Computed values

PbTe in Fm-3m, #225, (110) slab, 4.5 Å film / HSE06 / calculated lowest direct bandgap: 1.712 eV [measured: bulk PbTe (rocksalt, Fm-3m): smallest direct gap = 0.32 eV (300 K, direct)]
WS2, ultrathin sheet / PBE / calculated E_g: 1.95 eV
InGa3AlAs5 in Cm, Fe substituting for Ga (site 2 of 3), 1 in 9 / PBE / lattice parameter a: 7.127 Å / b-axis lattice constant: 4.117 Å / cell parameter along the c axis: 16.97 Å / ⟨d_NN⟩ (dopant site, 4-fold coordination): 2.417 Å / volume change per atom: -0.760 %
ordered PbHf0.5Ti0.5O3 in P4/mmm, #123 / r2SCAN+rVV10 / E_f: -2.67 eV atom⁻¹
AsP in R3m, (11-20) surface, 5.4 Å film / revTPSS (remark: doubtful: it includes the strain energy of another functional's geometry) / surface formation energy: 0.52 J m-2
NaSnP in P63mc, (11-20) surface, 7.9 Å film / r2SCAN / surface formation energy: 0.62 J m-2
Zn3SSeTe in Cm, #8 / PBE / shortest interatomic distance d_min: 2.361 Å
Heusler TiAlRu2, (110) slab, 4.3 Å film / PBE / calculated E_g: 0.00 eV
Ga2Sc2P3N in I4/mmm, #139 / MACE-MPA-0 (machine-learned potential) (remark: doubtful: the cell and its end members may not have kept one structure) / alloy formation enthalpy from the P4/mmm parent compounds GaScN2 and GaScP2: 54.18 meV atom⁻¹
InGaNAs in P3m1, #156 / r2SCAN / E_f: -0.23 eV atom⁻¹
cinnabar-type CdTe / PBEsol (remark: doubtful: the gap is so narrow that the bands may be crossed or inverted) / calculated lowest direct bandgap: 0.044 eV [measured: CdTe (F-43m): band gap = 1.56 eV (0 K)]
BaMn2P2, slab model of the (101) surface, about 11 Å thick / PBEsol / calculated E_g: 0.00 eV
tetradymite (Bi2Te2S), ultrathin sheet, 2 layers / PBE+D3(BJ) / conduction band minimum below the vacuum level: 4.54 eV
MgSnPbBr6 in P312, #149 / PBE0 / calculated E_g: 3.30 eV
WTiC2 in R-3m, #166, (10-10) slab, 4.4 Å film / LDA / average nearest-neighbor distance ⟨d_NN⟩: 1.975 Å / height difference between the highest and lowest nuclei in the film: 3.316 Å / shortest interatomic distance d_min: 1.889 Å
ZrSSe in P1, #1, In-on-Zr substitution (next to 3 S and 3 Se), 1 in 12 / rVV10 / ΔE_sub: 3.98 eV
CuAu-ordered AlGaAs2 in P-4m2 / r2SCAN / ρ_calc: 4.487 g/cm^3 / average nearest-neighbor distance ⟨d_NN⟩: 2.455 Å / mean Ga–neighbor distance (4 nearest neighbors): 2.459 Å / mean Al–neighbor distance (4 nearest neighbors): 2.453 Å
Hf2CN in P4/mmm, #123 / MS2 / cell volume per atom: 11.8 Å^3/atom
ordered Si0.5Ge0.5 in Pmc21, #26, neutral Si-site vacancy (next to 2 Ge and 2 Si), 24-atom cell / LDA / net μ_spin per cell: 0.000 Bohr magnetons / max. atomic spin moment m_s: 0.000 Bohr magnetons
beta-Ga2Se3 in Cc / rev-vdW-DF2 (remark: doubtful: it includes the strain energy of another functional's geometry) / E_f: -0.56 eV atom⁻¹ [measured: Ga2Se3 (phase not stated): formation enthalpy = -406 kJ/mol (298 K, emf cell)]
K2ReI6 in Fm-3m / SevenNet-0 (machine-learned potential) / E_f: -0.80 eV atom⁻¹
Hf2IrAgSn2 in R3m, #160, neutral Ir antisite on the Hf site (10-fold site), 24-atom cell, from the pure elements / PET-OMat-S (machine-learned potential) / ΔE_f: 3.49 eV
BeZnSe2 in P3m1, #156, neutral Be-site vacancy, 36-atom cell / LDA (remark: doubtful) / net μ_spin per cell: 0.142 Bohr magnetons / max. atomic spin moment m_s: 0.023 Bohr magnetons
Ta3Pb in Pm-3n, Zr substituting for Ta, 1 in 24 / r2SCAN / ΔE_sub: -0.22 eV